Computed values

Ir2Pt3Cu2 in R3m, #160
functional: rMS-RPBEl
remark: doubtful: it includes the strain energy of another functional's geometry
E_form: 0.04 eV atom⁻¹

Y4In2O in P21/m
functional: MACE-MPA-0 (machine-learned potential)
E_form: -1.19 eV atom⁻¹

La4Co3Zn in Pmm2
functional: PBEsol
E_form: -0.09 eV atom⁻¹

SrMg2Ag in Cmcm, #63
functional: PBEsol
E_form: -0.22 eV atom⁻¹

Nb2Pd in P4/nmm, #129
functional: HSE06
remark: doubtful: it includes the strain energy of another functional's geometry
E_form: -0.30 eV atom⁻¹

MgLa2Zn3Al4 in P-4m2, #115
functional: r2SCAN+SOC
E_form: -0.43 eV atom⁻¹

Sc2Re2BC2 in P1
functional: PBEsol
E_form: -0.41 eV atom⁻¹

HfNbMoS6 in R3, #146
functional: mBEEF
remark: not the ground state; doubtful: it includes the strain energy of another functional's geometry
E_form: -1.06 eV atom⁻¹

KUO3 in Pm-3m
functional: SevenNet-l3i5 (machine-learned potential)
E_form: -2.92 eV atom⁻¹
measured: formation enthalpy -1522.9 kJ/mol (powder, 298.15 K, solution calorimetry)

C3H5NSe2 in P-1, #2
functional: r2SCAN+D4
remark: doubtful: it includes the strain energy of another functional's geometry
E_form: -0.03 eV atom⁻¹

Nb2V2Cr6CoNi in P2/m, #10
functional: MACE-MPA-0 (machine-learned potential)
E_form: -0.03 eV atom⁻¹

Hf2Pt3SSe9 in Cm, #8
functional: r2SCAN+D3(BJ)
E_form: -0.86 eV atom⁻¹

ordered PbGe0.5Si0.5 in R3m, #160
functional: PET-MAD-S 1.6 (machine-learned potential)
E_form: 0.33 eV atom⁻¹

gallium orthotantalate in C2/m, #12
functional: OFR2
remark: doubtful: it includes the strain energy of another functional's geometry
E_form: -2.51 eV atom⁻¹

W2IrRh3Al2 in Cmcm, #63
functional: AM05
remark: doubtful: it includes the strain energy of another functional's geometry
E_form: -0.62 eV atom⁻¹

ordered SrS0.25Se0.75 in Cmmm, #65
functional: r2SCAN
E_form: -2.39 eV atom⁻¹

TiFePtZn in F-43m, #216
functional: OFR2
remark: doubtful: it includes the strain energy of another functional's geometry
E_form: -0.50 eV atom⁻¹

niobium monotelluride in P6_3/mmc, #194
functional: AM05
E_form: -0.05 eV atom⁻¹

ZrNi2Al5 in I4/mmm, #139
functional: WC
remark: doubtful: it includes the strain energy of another functional's geometry
E_form: -0.61 eV atom⁻¹

AuNiP in P4/nmm, #129
functional: WC
remark: doubtful: it includes the strain energy of another functional's geometry
E_form: -0.11 eV atom⁻¹

Ta5CoRu5Pt in Imm2, #44
functional: PBEsol
E_form: -0.34 eV atom⁻¹

tristrontium aluminate in I4/mmm, #139
functional: LDA
remark: doubtful: it includes the strain energy of another functional's geometry
E_form: -3.33 eV atom⁻¹
measured: Sr3Al2O6 (Pa-3): formation enthalpy -844.79 kcal/mol (298 K)

CaZn in Cmcm, #63
functional: RPA@r2SCAN
E_form: -0.19 eV atom⁻¹

CaBiSeS in R3m, #160
functional: RPA@r2SCAN
E_form: -1.05 eV atom⁻¹